DFT results

[r2SCAN] Ru3IrGeSi3 (space group R3): heat of formation = -0.52 eV atom⁻¹
[TPSS] Ag2CuRh (space group P4mm): heat of formation = 0.14 eV atom⁻¹
[SOGGA11] InAl2As2Sb (space group Pm): heat of formation = -0.31 eV atom⁻¹
[SevenNet-l3i5 (machine-learned potential)] NaHSeO4 (space group I-4): heat of formation = -0.71 eV atom⁻¹; vs experimental value: NaHSeO4 (phase not stated): formation enthalpy -821.4 kJ/mol (298 K)
[HSE06] Cl4CsInK2 (space group P2/m): heat of formation = -1.76 eV atom⁻¹
[PBEsol] Ru5Si4Ti (space group P4/mmm): heat of formation = -0.73 eV atom⁻¹
[PET-OMAD-S (machine-learned potential)] Al3IrMo3Ru (space group P3m1): heat of formation = -0.25 eV atom⁻¹
[WC] B4HfV (space group Pmma), superlattice with 2/2 periodicity (remark: doubtful: it includes the strain energy of another functional's geometry): heat of formation = -0.90 eV atom⁻¹
[LDA] PbSe2Sr (space group P4/mmm): heat of formation = -1.33 eV atom⁻¹
[r²SCAN+D3(BJ)] Al2CO (space group I-42d): heat of formation = -1.43 eV atom⁻¹
[LAK] CNbV2 (space group Cmcm) (remark: doubtful: it includes the strain energy of another functional's geometry): heat of formation = -0.41 eV atom⁻¹
[MS-PBEl] N6NbZr5 (space group P-6m2): heat of formation = -1.54 eV atom⁻¹